Q: What does PET-OMat-S (machine-learned potential) give for CoNiRuSi6 (space group Imm2) (remark: doubtful: the cell and its end members may not have kept one structure)?
A: The ΔH_mix relative to CoNi2Si6 (Immm) and CoRu2Si6 (Immm) is 19.03 meV per atom.